| Crystal | Symmetry | Case | Functional | Remark | Result |
|---|---|---|---|---|---|
| SnGeSi | Imma | (010)-oriented surface, film thickness: 4.2 Å, termination: H | HSE06 | - | theoretical E$_g$ (direct) 1.201 eV |
| WAlN2 | P3m1 | (11-20) surface, 6.0 Å film | PBEsol | doubtful: the gap is so narrow that the bands may be crossed or inverted | theoretical E$_g$ (direct) 0.143 eV |
| AuK$_5$P$_2$ | R$\bar{3}$m | (11$\bar{2}$0)-oriented surface, thickness t = 11.1 Å | HISS+SOC | - | theoretical E$_g$ (direct) 0.759 eV |
| Si$_2$GeSn | Fmm2 | (010)-oriented surface, film thickness: 19.4 Å, termination: H | PBEsol | doubtful: the gap is so narrow that the bands may be crossed or inverted | theoretical E$_g$ (direct) 0.293 eV |
| PbAt$_2$ | R$\bar{3}$m | two-dimensional (2D) nanosheet, 3L | r2SCAN+rVV10+SOC | - | theoretical E$_g$ (direct) 0.789 eV |
| WNbLiO$_6$ | P$\bar{4}$2$_1$m | (100)-oriented surface, thickness t = 7.0 Å | r2SCAN+rVV10 | - | theoretical E$_g$ (direct) 3.169 eV |
| UB$_2$O$_6$ | C2/c | two-dimensional (2D) nanosheet, 1L | HSE12s | - | theoretical E$_g$ (direct) 5.628 eV; directional harmonic mean hole mass ⟨1/m$_h$*⟩⁻¹ 4.335 m0 |
| Zr2N2O | C2/m | (010) surface, 8.5 Å film | HSE06 | - | theoretical E$_g$ (direct) 2.530 eV |
| Hf5S8Se2 | C2/m | sheet, 2 layers | HISS | - | theoretical E$_g$ (direct) 2.264 eV |
| LuSeO3F | P21/m | (010) surface, 13.8 Å film | HISS | - | theoretical E$_g$ (direct) 6.126 eV |
| Ca$_3$STe$_2$ | P$\bar{3}$m1 | (11$\bar{2}$0)-oriented surface, thickness t = 4.3 Å | PBEsol | - | theoretical E$_g$ (direct) 2.444 eV |
| Ca$_2$AsH | P4/nmm | (100)-oriented surface, thickness t = 10.9 Å | HSE06 | - | theoretical E$_g$ (direct) 2.038 eV |
| CdMgS$_2$ | Cm | (010)-oriented surface, thickness t = 10.2 Å | r2SCAN | - | theoretical E$_g$ (direct) 2.893 eV |
| ScLuLa$_2$O$_6$ | P$\bar{6}$m2 | (11$\bar{2}$0)-oriented surface, thickness t = 7.5 Å | HSE06 | - | theoretical E$_g$ (direct) 4.216 eV |
| AuAgCl$_4$ | C2/c | two-dimensional (2D) nanosheet, 1L | HSE06+D3 | - | theoretical E$_g$ (direct) 2.415 eV |
| ZnMgTe$_2$ | I$\bar{4}$2d | (110)-oriented surface, thickness t = 15.5 Å | PBEsol | - | theoretical E$_g$ (direct) 2.019 eV |
| In4PAsSb2 | P3m1 | (11-20) surface, 8.8 Å film | r2SCAN | - | theoretical E$_g$ (direct) 1.303 eV |
| Hg$_2$SnCs$_2$Te$_4$ | C2/m | - | HISS+SOC | - | theoretical E$_g$ (direct) 1.234 eV |
| HgPH$_3$ | P2$_1$/m | two-dimensional (2D) nanosheet, 2L | LDA | - | theoretical E$_g$ (direct) 2.406 eV |
| AlCdAgTe$_3$ | Cm | (010)-oriented surface, thickness t = 11.1 Å | vdW-DF2 | - | theoretical E$_g$ (direct) 1.353 eV |
| FrAt | Pm-3m | - | HSE06 | - | theoretical E$_g$ (direct) 3.475 eV |
| PbMgS$_2$ | R$\bar{3}$m | (11$\bar{2}$0)-oriented surface, thickness t = 9.7 Å | HSE06 | - | theoretical E$_g$ (direct) 1.320 eV |
| Ni$_2$La$_2$AsP | P$\bar{6}$m2 | (11$\bar{2}$0)-oriented surface, thickness t = 6.1 Å | r2SCAN | - | theoretical E$_g$ (direct) 0.225 eV |
| MoWS$_2$Te$_2$ | P2/m | - | HISS | - | theoretical E$_g$ (direct) 1.761 eV |